At the r²SCAN ΔSCF on r²SCAN+rVV10 geometries level, a Sn atom (in C9H27N3Sn; bonded to 3 N and C, and to O of the surface) of reacted Sn(iPr)(NMe2)3 (turned into C9H27N3Sn (with H2 from the slab, on O)) on α-cristobalite SiO2(101) with 4.9 single silanols per nm² (coverage 0.61 per nm²) (remark: not checked against measurements; other products may be lower) shows a core-level Sn 3d5/2 binding-energy shift (relative to Sn bonded to 3 N and C in gaseous Sn(iPr)(NMe2)3) of 1.36 eV, an initial-state part of the Sn 3d5/2 shift (relative to Sn bonded to 3 N and C in gaseous Sn(iPr)(NMe2)3) of 1.92 eV and a final-state (screening) part of the Sn 3d5/2 shift (relative to Sn bonded to 3 N and C in gaseous Sn(iPr)(NMe2)3) of -0.56 eV.